Calculated properties

crystal, space group, functional, Drude plasma frequency [eV], "vF,rms [×10⁵ m/s]", ρ·λ [×10⁻¹⁶ Ω m²], smallest principal plasma frequency [eV], Drude plasma energy (maximum over directions) [eV], ρλ product along the best axis [×10⁻¹⁶ Ω m²]
Ag₂InSn₂, P1̄, DFT (r2SCAN), 5.05, 8.76, 18.3, 4.43, 5.75, 14.6
Cr2PtN, Pmmn, DFT (r2SCAN), 2.96, 3.27, 21.0, 0.50, 4.11, 11.2
Zr₃PdZn₂, P4/mmm, DFT (r2SCAN), 2.88, 3.06, 20.8, 2.47, 3.06, 19.5
Ba₂PdAu₃Zn₄, P4̄m2, DFT (r2SCAN), 4.39, 5.92, 16.3, 3.28, 4.85, 13.5
ZrTi3Ru2, P4/mmm, DFT (r2SCAN), 3.87, 3.86, 13.5, 3.13, 4.19, 11.6
Hf₂ZrCo₄As₄, Pm, DFT (r2SCAN), 1.08, 1.53, 67.0, 0.64, 1.31, 49.3
Pd₃Zn₅, Cmmm, DFT (r2SCAN), 6.19, 7.71, 11.2, 5.30, 7.01, 10.1
BaRh₂Sn₃, Cmcm, DFT (r2SCAN), 3.21, 5.12, 25.6, 2.73, 3.59, 21.2